Computed values

PBEsol+DMFT run on Al₃PtRu₂ in P4/mmm finished: theoretical energy gap = 0.00 eV
DD-r2SCANH run on C₆H₁₀Cl₄N₄Sn in P1̄, at 1 GPa finished: theoretical energy gap = 3.64 eV
PBEsol run on SnSi4 in I41/amd, on the lattice of GeSi4 finished: theoretical energy gap = 0.00 eV
r²SCAN run on VZr₂HfN₄ in C2, spins alternating (110) planes finished: theoretical energy gap = 0.00 eV
DD-r2SCANH run on C₁₄H₄S₁₂ in P2₁ finished: theoretical energy gap = 3.01 eV
HSE06 run on CuKRb₂Cs₂As₂ in R3̄m finished: theoretical energy gap = 1.16 eV
r2SCAN+rVV10 run on BiSb₃Se₃ in R3̄m, on the lattice of BiSb3Te3 finished: theoretical energy gap = 0.00 eV
r2SCAN+SOC run on In₃Zr₅ in Cmmm finished: theoretical energy gap = 0.00 eV